Calculations on decomposition of adsorbed MoO2(C2H5)Br to adsorbed MoO2Br and adsorbed C2H5 on the Mo(110) surface with rev-vdW-DF2 yield a length of the breaking Mo-C bond in the transition state of 3.11 angstrom, a magnitude of the imaginary frequency at the transition state in the rigid-slab approximation of 183 cm⁻¹, a Q_ads^TS (Bader, net) of -2.39 e and a ΔZPE‡ (forward) of -0.09 eV.